compound; space group; method; mean atomic volume [Å³ per atom]
V-phase Sc2AlSi2; -; DFT-PBEsol; 17.0
MnNi4Si2Ge4; I-42m; DFT-r2SCAN; 14.4
tetragonal La4YSn3; I4/mcm, tetragonal; DFT-r2SCAN; 31.7
monoclinic HfPtCd; P21/m, monoclinic; DFT-PBEsol; 18.2
monoclinic Y4SnSbSe2; P2/m, monoclinic; r²SCAN+SOC; 27.2
tetragonal Ni4Al; I4/m, tetragonal; DFT-PBEsol; 10.8
orthorhombic Ag6Au2Al; Immm, orthorhombic; DFT-PBEsol; 16.5
triclinic TaNbAs4; P1, triclinic; PET-OMat-S (machine-learned potential); 18.5